{"formula": "ZrNbCN", "sg": "Pmm2", "xc": "DFT (r2SCAN)", "lattice constant a [Å]": 3.213, "lattice constant b [Å]": 4.542, "lattice constant c [Å]": 6.431}
{"formula": "Pt7Ni2", "case": "(11-20) film, about 7 Å thick ({211} on the underlying cubic axes), with Pd for the outermost Pt", "xc": "hybrid DFT (HSE06)", "magnetic moment [μB/atom]": 0.60}
{"formula": "Co₄Ir₃", "sg": "R3̄m, rhombohedral", "xc": "PBEsol+DMFT", "largest lasting moment of a d shell in the paramagnet [μB]": 0.819, "largest instantaneous moment of a d shell [μB]": 1.653, "mass enhancement of the quasiparticles": 1.992}
{"formula": "HC2N3", "sg": "Cmc21", "xc": "hybrid DFT (HSE06)", "computed widest gap near the Fermi level [eV]": 6.129, "computed gap between filled and empty levels [eV]": 6.129}